Calculations on a freestanding 1.21-nm-thick (110)-oriented thin film of Rh (rhodium) in Fm-3m (slab of 9 atomic layers, ordered H adlayer (9.8 atoms/nm²) on the top surface) with RPBE on rescaled r2SCAN geometries (remark: not checked against measurements) yield an adsorption energy per H atom (against ½ H2, negative if bound, without zero-point energy) of -0.34 eV.